With MACE-MPA-0 (machine-learned potential), we obtain for Pt_{Ni} (4-fold site) in Ca₂Ni₃ZnSi₄ in No. 21 (1-in-9 replacement) a substitution energy of -0.99 eV.
Calculations on Pd_{Ge} in thortveitite-type In₂Ge₂O₇ (1-in-6 replacement) with HSE06 (remark: doubtful: it includes the strain energy of another functional's geometry) yield a substitution energy of 6.94 eV.